[binary-encounter-Bethe (BEB) theory on Hartree-Fock orbitals with an ωB97M-V threshold] gaseous GaMe2, name: dimethylgallium (remark: this method missed its lab check): maximum of the total ionization cross section σ_ion(E) for electron collisions = 9.51 Å²
[LAK on r2SCAN+rVV10 geometries] HfS2, P-3m1 phase, with 2.08% of Hf replaced by Re (3.1 × 10^20 cm^-3), bulk layered material, ordered neutral dopants, lattice constants fixed at pristine r2SCAN+rVV10 values, SOC neglected (remark: not checked against measurements): first moment of the minority-spin Re d-derived conduction-band level, measured from the VBM = 1.76 eV, bottom of the Re d level in the conduction band in the minority-spin channel, referenced to the valence band maximum = 1.59 eV, upper edge of the minority-spin Re d resonance in the conduction band relative to the VBM = 1.83 eV, filling of the minority-spin CB level with Re d character = 0.0 %, Re-projected weight of the minority-spin Re d level within the conduction band = 34 %
[r2SCAN+rVV10] isolated Mn adatom on a 1T-HfSe2 monolayer (remark: may depend on the cell and k-mesh): distance to the closest Se atom at the transition state for the easiest surface hop = 2.35 Å, Δz from the clean surface's topmost atom, at the saddle point of the hop with the lowest activation energy = 1.05 Å, Bader charge at the transition state of the lowest-barrier hop = 0.85 e, adatom spin moment magnitude (Hirshfeld) at the lowest-barrier hopping saddle point = 4.17 Bohr magnetons
[r2SCAN+rVV10] MgCl2 (10-14), reaction Mg* + 2 Cl* + 2 Htfac(g) → Mg vacancy + Mg(tfac)2(g) + 2 HCl(g) (tfac = trifluoroacetylacetonate) at a top Mg atom (originally bonded to 5 Cl), 1.56 nm^2 surface supercell (remark: this method missed its lab check on which materials etch): overall reaction energy, normalised to the number of atoms removed = 2.11 eV